Simulation summary

LaPdGa [P$\bar{6}$2m] was studied in r2SCAN meta-GGA (remark: metallic, and in good metals electrons carry most of the heat), where its bulk modulus divided by modulus of rigidity equals 2.71, its longitudinal speed of sound equals 3.94 km/s, its transverse speed of sound equals 1.96 km/s, its Debye-averaged speed of sound equals 2.20 km/s, its T$_D$ equals 235 K and its κ$_L$,min equals 0.56 W/mK.
Sr6YRh(BO3)6 [R-3] was studied in r2SCAN meta-GGA, where its bulk modulus divided by modulus of rigidity equals 1.91, its longitudinal speed of sound equals 5.89 km/s, its transverse speed of sound equals 3.27 km/s, its Debye-averaged speed of sound equals 3.64 km/s, its T$_D$ equals 470 K and its κ$_L$,min equals 1.3 W/mK.
Within r2SCAN meta-GGA, Mg$_3$NiPt$_2$In$_3$ [P$\bar{6}$2m] (remark: metallic, and in good metals electrons carry most of the heat) is found to have a bulk modulus divided by modulus of rigidity of 2.62, a longitudinal speed of sound of 4.00 km/s, a transverse speed of sound of 2.01 km/s, a Debye-averaged speed of sound of 2.26 km/s, a T$_D$ of 257 K and a κ$_L$,min of 0.65 W/mK.
Within r2SCAN meta-GGA, V3W3Ge2 [R32] (remark: metallic, and in good metals electrons carry most of the heat) is found to have a bulk modulus divided by modulus of rigidity of 1.79, a longitudinal speed of sound of 5.85 km/s, a transverse speed of sound of 3.31 km/s, a Debye-averaged speed of sound of 3.68 km/s, a T$_D$ of 453 K and a κ$_L$,min of 1.2 W/mK.